Calculated properties

According to hybrid DFT (HSE06), the (CH)_Se substitutional defect in an isolated GaSe monolayer has a charge state with the lowest formation energy at midgap EF of -1 e, a stable charge state, max. of 1 e and a most negative stable charge state of -1 e. At the HSE06 on r2SCAN+rVV10 geometries level, a free-standing ZrO2 slab (parent phase: polar orthorhombic Pca21, orientation: (101), cation layers: 6) (spontaneous polarization along c, (1×2) supercell, 1 O²⁻/74 Å² shifted from the − face to the + face) (remark: not checked against measurements; the bare film is only metastable) shows an energy of the modified slab minus that of the bare slab, per pair of charges added to the faces of -0.912 eV and an ionisation energy minus that of the adsorbate-free film (taken from the bulk valence band edge, mean of both sides) of 0.14 eV. According to DFT (r2SCAN), an interstitial platinum atom in tantalum mononitride in P-6m2 (remark: not checked against measurements; it pushes an atom of N off its site) has a solution energy of Pt relative to bulk Pt of 12.12 eV. At the rev-vdW-DF2 level, Al(CH3)2 adsorbed on (110)-oriented, Al/Ir-terminated IrAl after prior adsorption of 7.8 Cl atoms per nm² (surface cell area 1.02 nm²) (remark: this method missed its lab check on clean surfaces; it binds differently on the clean surface) shows a weakening of adsorption relative to the clean surface (positive if weaker) of 0.31 eV. At the HSE06-D3(BJ)//r2SCAN+rVV10 level, the reaction Al(NH3)2* + 3 F* → Al vacancy + AlF3(NH3)2(g) at a top Al atom (originally bonded to 5 F) on (11-20) surface of α-AlF3 (1.39 nm² surface cell) (remark: not checked against measurements; a state may be metastable) shows an E_des(etch product) of 4.72 eV. According to DD-r2SCAN + one-dimensional multiphonon theory with HSE06 coupling, an oxygen monovacancy paired with nitrogen substituting for oxygen in m-hafnium dioxide (first O site 3-coordinate by Hf, mean 2.08 Å, second O site 3-coordinate by Hf, mean 2.08 Å, spin-only moments 1 μB (charge +2) and 0 μB (charge +1), charge +1 in a higher-lying local minimum) (remark: one charge is never the lowest (negative U); the host also self-traps holes; from an extrapolated curve; such values missed their lab check badly, and real capture can be far faster) has a hole capture cross-section σp at 300 K via direct multiphonon emission, defect charge q = +1 before capture of 1.9e-20 cm². According to harmonic transition-state theory on optB88-vdW//rev-vdW-DF2, the reaction ZrCp2* → Zr(cyclo[CCHCHCHCH])(Cp)* + H* on Al-terminated D023-ZrAl3(110) (remark: the same calculation in rev-vdW-DF2 missed its lab check on barriers; an adsorbate's ring lies on the surface, and has nearly left its metal) has a common logarithm of the rate constant of the back reaction in s⁻¹ per site, at 300 °C and unit coverages of 1.3. According to DFT (r2SCAN), an O atom (bonded to 2 In and 1 Ga; to 2 In and 2 Ga without the defect; 3.37 Å from the defect) at interstitial H (charge -1; as a hydroxyl; nearest metals Ga at 2.4 Å, In at 2.8 Å, In at 3.0 Å, In at 3.2 Å and Ga at 3.2 Å) in amorphous InGaZnO_x (In/Ga/Zn molar ratio 3/2/1) (remark: such values missed their lab check; a learned potential made the glass; it may ionize in a larger cell; metals trap two of the electrons, and in HSE06 such forms are almost never as stable as charge +1; includes a lasting rearrangement of the glass) has a ¹⁷O quadrupolar coupling constant C_Q of -4.92 MHz and an asymmetry parameter of the nuclear quadrupole interaction of 0.73. According to HSE06 on r2SCAN geometries, a Ga atom (bonded to 5 O; to 6 O without the defect; 3.88 Å from the defect) at an O vacancy (charge +2; the missing O was bonded to 2 In and 1 Ga; nearest metals In at 1.6 Å, Ga at 2.6 Å, In at 2.6 Å, Ga at 3.1 Å and Ga at 3.6 Å) in amorphous InGaO_x (In/Ga = 1/2) (remark: such values missed their lab check; a learned potential made the glass; includes a lasting rearrangement of the glass) has a nuclear quadrupole coupling constant C_Q of ⁷¹Ga of 10.2 MHz. At the DFT (r2SCAN) level, ruthenium substituting for indium in cubic indium sesquioxide (In site with 6 O ligands, mean bond length 2.18 Å, net spin moment 3 μB when the charge is +2 and 2 μB when it is +1) (remark: from an extrapolated curve; such barriers missed their lab check, and real ones can be far lower) shows a classical barrier for electron capture at charge state +2 (configuration-coordinate diagram) of 0.00 eV. At the DFT-PBEsol level, the polar Pca2₁ phase of Hf0.5Zr0.5O2 with 6.25 cat.% La and Cl on 3.12% of anion sites (zero pressure, single Hf15Zr15La2O62Cl2 SQS realization, lowest switching path found with all atoms free to move independently, 32 f.u.) (remark: not checked against measurements) shows a ΔEsw (switching barrier) of 38.2 meV per formula unit. At the hybrid DFT (HSE06) level, rhodium substituting for zirconium in zircon-type ZrSiO4 (each chemical potential set to the energy per atom of the pure element) (remark: a hybrid suits this metal reservoir poorly; not checked against measurements) shows an E_form at the VBM (q = -2) of 17.77 eV and an E_form at the VBM (q = -3) of 23.28 eV. According to RPBE on r2SCAN+rVV10 geometries, a zero-bias junction of FE ZrO2(001) (Pca2_1) with Ti-terminated TiN(111) on both sides (8 cation planes thick, rock-salt TiN strained to fit the film, abrupt single-domain model, polarization counted from cubic fluorite, with 1/2 O removed for each outermost cation at its top interface, polarized away from the top interface) (remark: not checked against measurements; a band edge is near the Fermi level in r2SCAN+rVV10, so carriers may spill into the film in the reference capacitor; electrons in the film probably pin an interface's barrier in the reference capacitor) has an electron barrier shift ΔΦe at the upper interface (nonstoichiometric minus stoichiometric) of -0.01 eV. At the HISS level, extra O atom at an interstitial site near the amorphous HfO2/amorphous Al2O3 interface (5.1 Å from interface 2 in a-Al2O3, bonded to 2 O for q = +2 and to 3 Al for q = -2) (remark: one site in one model; the defect moves or rebonds away from this site; its depth differs with its charge; the same calculation in HSE06 missed its lab check) shows a defect effective U parameter centered on charge state +1 of -0.38 eV and a defect effective U parameter centered on charge state 0 of 1.56 eV. At the HSE06 on r2SCAN geometries level, an In atom (bonded to 6 O at 2.05 to 2.65 Å) in amorphous InGaO_x (In/Ga = 1/5) (defect-free, melt-quenched sample 5) (remark: such values missed their lab check, which had only other elements; a learned potential made the glass) shows a ¹¹⁵In quadrupolar coupling constant C_Q of 413 MHz. According to HSE06 ΔSCF on r2SCAN+rVV10 geometries, a surface O atom (bonded to Si, and to Al of the adsorbate; accepting 2 H bonds from N; 0.1 Å below the adsorbate-free surface's top heavy atom) beside intact adsorbed AlCl3 on β-Si3N4(0001) with 6.0 OH and 6.0 NH per nm² (coverage 0.67 per nm²) (remark: its lab check passed, but had no case like this; the surface is metastable, as it has a lower form; a bond of the surface opens) has an O 1s BE (vs. E_vac of the adsorbate-free surface, one-point calibration to experiment) of 536.83 eV.